DFT results

Within transition-state theory on optB88-vdW//r2SCAN+rVV10, the reaction [C4H10O3P]* + Mo(cht)(CO)3 → [C4H10O3P]Mo(cht)(CO)2* + CO (Mo(cht)(CO)3 = tricarbonyl(cycloheptatriene)molybdenum) at a full inhibitor layer of butylphosphonic acid (bound by BuPO3H2 + OH* → PC4H10O3* + H2O; 5.4 per nm²) on amorphous Al<sub>2</sub>O<sub>3</sub> surface with an OH density of 7.2 nm⁻² (at a gas pressure of 10 Pa, in a 1.11 nm² simulation cell) (remark: not checked against measurements; a higher saddle may lie on the way; from a constrained structure, not a true saddle; one patch of a glass that a learned potential made; the reference layer relaxed to a lower form; the slab has a lower form; with estimated vibrations) is found to have an Arrhenius activation energy of the surface reaction starting from the adsorbed state at 250 °C of 2.79 eV, a log10 of the forward rate constant from the adsorbed state (s⁻¹) at 250 °C of -15.0, a decadic logarithm of the reverse reaction rate constant, k in s⁻¹, at 250 °C of 9.9 and a log10 of the fraction of impinging molecules that react at 250 °C of -24.9.

The reaction O-H* + Ru(tmm)(CO)3 → O-Ru(CO)3(tmm·H)* (Ru(tmm)(CO)3 = tricarbonyl(trimethylenemethane)ruthenium) at a full inhibitor layer of (tert-butyl)(dimethylamino)dimethylsilane (bound by SiMe2(tBu)(NMe2) + H* → SiC6H15* + C2H7N; 2.1 per nm²) on amorphous SiO<sub>2</sub> surface with an OH density of 4.1 nm⁻² (at a gas pressure of 10 Pa, in a 1.45 nm² simulation cell) was studied in transition-state theory on rev-vdW-DF2//r2SCAN+rVV10 (remark: not checked against measurements; from a constrained structure, not a true saddle; one patch of a glass that a learned potential made; the slab has a lower form; with estimated vibrations), where its Arrhenius activation energy of the surface reaction starting from the adsorbed state at 250 °C equals 1.68 eV, its log10 of the forward rate constant from the adsorbed state (s⁻¹) at 250 °C equals -4.2, its decadic logarithm of the reverse reaction rate constant, k in s⁻¹, at 250 °C equals 7.1 and its log10 of the forward turnover frequency in s⁻¹ at 250 °C, neglecting the reverse reaction equals -13.1.

The reaction N-H* + Ru(tmm)(CO)3 → N-Ru(CO)3(tmm·H)* (Ru(tmm)(CO)3 = tricarbonyl(trimethylenemethane)ruthenium) at a full inhibitor layer of HCOOH (bound by HCOOH + NH2* → CHO2* + NH3; 4.3 per nm²) on a-Si<sub>3</sub>N<sub>4</sub> with 4.3 NH<sub>2</sub>/nm² and 4.3 NH/nm² (at a gas pressure of 10 Pa, in a 1.16 nm² simulation cell) was studied in transition-state theory on rev-vdW-DF2//r2SCAN+rVV10 (remark: not checked against measurements; from a constrained structure, not a true saddle; its edge-sharing tetrahedra may be unusually reactive; one patch of a glass that a learned potential made; the slab has a lower form; the true top may be higher; with estimated vibrations), where its Arrhenius activation energy of the surface reaction starting from the adsorbed state at 250 °C equals 1.45 eV, its log10 of the forward rate constant from the adsorbed state (s⁻¹) at 250 °C equals -0.8, its decadic logarithm of the reverse reaction rate constant, k in s⁻¹, at 250 °C equals 3.5 and its log10 of the forward turnover frequency in s⁻¹ at 250 °C, neglecting the reverse reaction equals -10.1.

The reaction Hf(NMe2)4 → HfC8H24N4(H)* (in which the surface's O-H bond parts, with what it took from the surface in brackets; Hf(NMe2)4 = tetrakis(dimethylamido)hafnium) at a full inhibitor layer of butylamine (bound by BuNH2 + OH* → C4H10N* + H2O; 4.2 per nm²) on amorphous HfO<sub>2</sub> surface with an OH density of 6.7 nm⁻² (at a gas pressure of 10 Pa, in a 1.19 nm² simulation cell) was studied in transition-state theory on r2SCAN+rVV10 (remark: not checked against measurements; an unconfirmed saddle; one patch of a glass that a learned potential made; with estimated vibrations), where its Arrhenius activation energy of the surface reaction starting from the adsorbed state at 250 °C equals 0.90 eV, its log10 of the first-order pre-exponential factor for reaction of the adsorbed species in s⁻¹ at 250 °C equals 9.9, its log10 of the forward rate constant from the adsorbed state (s⁻¹) at 250 °C equals 1.3 and its log10 of the forward turnover frequency in s⁻¹ at 250 °C, neglecting the reverse reaction equals -11.0.

The reaction MoOF4 → MoOF3* + F* at a full inhibitor layer of acetylacetone (enol) (bound by Hacac → C5H7O2* + ½ H2; 3.3 per nm²) on bare Mo(110) surface (at a gas pressure of 10 Pa, in a 1.54 nm² simulation cell) was studied in transition-state theory on r2SCAN+rVV10 (remark: not checked against measurements; each molecule is taken to wait as the bound ion; from a constrained structure, not a true saddle; other bonds change too; the adsorbed precursor is ionized, so this holds only at about one per cell; the top may be a constrained point on the way into the layer; with estimated vibrations), where its Arrhenius activation energy of the surface reaction starting from the adsorbed state at 400 °C equals 1.44 eV, its log10 of the first-order pre-exponential factor for reaction of the adsorbed species in s⁻¹ at 400 °C equals 12.3, its log10 of the forward rate constant from the adsorbed state (s⁻¹) at 400 °C equals 1.5 and its log10 of the forward turnover frequency in s⁻¹ at 400 °C, neglecting the reverse reaction equals -1.1.

The reaction HfCp(NMe2)3 → C11H22HfN3* + H* (by C-H scission; HfCp(NMe2)3 = (cyclopentadienyl)tris(dimethylamido)hafnium) at a full inhibitor layer of ethanethiol (bound by EtSH → C2H5S* + ½ H2; 6.1 per nm²), less one molecule per cell, on bare W(110) surface (at a gas pressure of 10 Pa, in a 1.48 nm² simulation cell) was studied in transition-state theory on optB88-vdW//r2SCAN+rVV10 (remark: not checked against measurements; with estimated vibrations), where its Arrhenius activation energy of the surface reaction starting from the adsorbed state at 250 °C equals 0.63 eV, its log10 of the forward rate constant from the adsorbed state (s⁻¹) at 250 °C equals 2.1 and its log10 of the fraction of impinging molecules that react at 250 °C equals -12.4.

The reaction HfCl4 → HfCl4* (between the inhibitors) at a full inhibitor layer of ethanol (bound by EtOH → C2H5O* + ½ H2; 5.7 per nm²) on bare Ru(0001) surface (at a gas pressure of 10 Pa, in a 1.57 nm² simulation cell) was studied in transition-state theory on rev-vdW-DF2//r2SCAN+rVV10 (remark: not checked against measurements; from a constrained structure, not a true saddle; the inhibitors move aside, over an unknown barrier; the top may be a constrained point on the way into the layer; with estimated vibrations), where its Arrhenius activation energy of the surface reaction starting from the adsorbed state at 250 °C equals 0.16 eV, its log10 of the forward rate constant from the adsorbed state (s⁻¹) at 250 °C equals 10.5, its decadic logarithm of the reverse reaction rate constant, k in s⁻¹, at 250 °C equals -2.9 and its log10 of the fraction of impinging molecules that react at 250 °C equals -5.6.

Within transition-state theory on rev-vdW-DF2//r2SCAN+rVV10, the reaction [C2H3O2]* + MoCp2H2 → H* + [C2H3O2]MoH(C5H5)2* (MoCp2H2 = bis(cyclopentadienyl)dihydridomolybdenum) at a full inhibitor layer of acetic acid (bound by AcOH → C2H3O2* + ½ H2; 5.6 per nm²) on clean TiN(100) (at a gas pressure of 10 Pa, in a 1.78 nm² simulation cell) (remark: not checked against measurements; a higher saddle may lie on the way; an unconfirmed saddle; with estimated vibrations) is found to have an Arrhenius activation energy of the surface reaction starting from the adsorbed state at 250 °C of 3.26 eV, a log10 of the forward rate constant from the adsorbed state (s⁻¹) at 250 °C of -19.1, a decadic logarithm of the reverse reaction rate constant, k in s⁻¹, at 250 °C of 2.1 and a log10 of the forward turnover frequency in s⁻¹ at 250 °C, neglecting the reverse reaction of -29.1.